Calculations on the etch step (*Ge)(*GeH)2GeH + N2O(g) → (*Ge)(*GeH)GeH-O-*GeH + N2(g) (N2O inserting O into the Ge-Ge chain bond) on H/Ge(110) at a coverage of one H on every top-layer Ge atom (1.36 nm² slab model) with r2SCAN+rVV10 yield a r(Ge–O) of the shorter new bond in the product of 1.78 Å and a length of the new Ge-O bond in the product, longer of two of 1.78 Å.